First-principles data

crystal	space group	case	theory	remark	result
CaCu2In	R-3m	-	hybrid DFT (HSE06)	-	lowest optical phonon frequency at Γ (imaginary shown as negative) 63.59 1/cm
CaMgSb	I4/mmm	-	PET-OMat-S (machine-learned potential)	-	lowest optical phonon frequency at Γ (imaginary shown as negative) 74.00 1/cm
C5H3Br2N	Fmm2	-	rVV10	-	lowest optical phonon frequency at Γ (imaginary shown as negative) 33.43 1/cm
AuCuS	Cmcm	-	PET-MAD-S 1.6 (machine-learned potential)	-	lowest optical phonon frequency at Γ (imaginary shown as negative) 55.02 1/cm
In5GaAs4Sb2	Pmm2	-	PET-MAD-S 1.6 (machine-learned potential)	-	lowest optical phonon frequency at Γ (imaginary shown as negative) 33.54 1/cm
ZrIrCo4	F-43m	-	PET-OMat-S (machine-learned potential)	-	lowest optical phonon frequency at Γ (imaginary shown as negative) 105.2 1/cm
NbCu7	Fm-3m	-	hybrid DFT (HSE06)	doubtful	lowest optical phonon frequency at Γ (imaginary shown as negative) 69.33 1/cm
Ag2CoAl3	P3m1	-	MACE-MPA-0 (machine-learned potential)	-	lowest optical phonon frequency at Γ (imaginary shown as negative) 38.88 1/cm
CdO	Fm-3m	+2.25% uniaxial strain along [001]	DFT (PBEsol)	-	lowest optical phonon frequency at Γ (imaginary shown as negative) 195.1 1/cm
CsScMnBr6	P312	-	PET-OMat-S (machine-learned potential)	-	lowest optical phonon frequency at Γ (imaginary shown as negative) 35.45 1/cm
Ag2TaNbO6	R3	-	MACE-MPA-0 (machine-learned potential)	-	lowest optical phonon frequency at Γ (imaginary shown as negative) 60.54 1/cm
LuPo	P63/mmc	-	PET-MAD-S 1.6 (machine-learned potential)	-	lowest optical phonon frequency at Γ (imaginary shown as negative) 70.37 1/cm
HgCd6Te7	I-4m2	-	MACE-MPA-0 (machine-learned potential)	-	lowest optical phonon frequency at Γ (imaginary shown as negative) 21.28 1/cm
C3H6NSb	C2/c	3 GPa	rVV10	-	lowest optical phonon frequency at Γ (imaginary shown as negative) 36.86 1/cm
SnSb2O6	C2/c	-	PET-OMat-S (machine-learned potential)	-	lowest optical phonon frequency at Γ (imaginary shown as negative) 59.74 1/cm
Pd3InSn2	P-6m2	-	SOGGA11	-	lowest optical phonon frequency at Γ (imaginary shown as negative) -51.33 1/cm
IrNiZn6	Pmm2	-	MACE-MPA-0 (machine-learned potential)	-	lowest optical phonon frequency at Γ (imaginary shown as negative) 72.80 1/cm
Ti2MnIr2CoAl2	P-4m2	-	MACE-MPA-0 (machine-learned potential)	-	lowest optical phonon frequency at Γ (imaginary shown as negative) 110.9 1/cm
Rb4HgP2	R-3m	-	vdW-DF-cx	-	lowest optical phonon frequency at Γ (imaginary shown as negative) 37.75 1/cm
Hg4SnSe2Te3	Imm2	-	PET-OMAD-S (machine-learned potential)	-	lowest optical phonon frequency at Γ (imaginary shown as negative) -27.55 1/cm
Zr6Zn7	R-3m	-	MACE-MPA-0 (machine-learned potential)	-	lowest optical phonon frequency at Γ (imaginary shown as negative) 67.01 1/cm
Sr2Zr3O8	C2/m	-	SevenNet-0+D3(BJ) (machine-learned potential)	-	lowest optical phonon frequency at Γ (imaginary shown as negative) 95.97 1/cm
YSc2AlN4	Cm	-	DFT (PBEsol)	-	lowest optical phonon frequency at Γ (imaginary shown as negative) 178.5 1/cm
K3SiCl7	P4/mbm	-	SevenNet-l3i5 (machine-learned potential)	-	lowest optical phonon frequency at Γ (imaginary shown as negative) -34.85 1/cm
MnIr2In4	R-3m	-	MACE-MPA-0 (machine-learned potential)	not the ground state	lowest optical phonon frequency at Γ (imaginary shown as negative) 46.38 1/cm
TiZnMg2	P4/mmm	-	HSE03	-	lowest optical phonon frequency at Γ (imaginary shown as negative) 151.4 1/cm
CaPt4In2Sn	R-3m	-	DFT (PBEsol)	-	lowest optical phonon frequency at Γ (imaginary shown as negative) 13.76 1/cm
CrTiSiC3	P3m1	-	PET-OMat-S (machine-learned potential)	-	lowest optical phonon frequency at Γ (imaginary shown as negative) 107.0 1/cm
MoAu8	I4/mmm	-	DFT (PBEsol)	-	lowest optical phonon frequency at Γ (imaginary shown as negative) 51.32 1/cm
MgCd2Sc6Al3	C2/m	-	DFT (PBEsol)	-	lowest optical phonon frequency at Γ (imaginary shown as negative) 40.73 1/cm
Au7Ge	Fm-3m	-	PET-OMat-S (machine-learned potential)	-	lowest optical phonon frequency at Γ (imaginary shown as negative) -30.48 1/cm
Cs2Ag2HfSe4	C222	-	DFT (PBEsol)	-	lowest optical phonon frequency at Γ (imaginary shown as negative) 31.96 1/cm; orientationally averaged electronic relative permittivity ε_r,∞ 5.341; static refractive index n(0) averaged over directions 2.311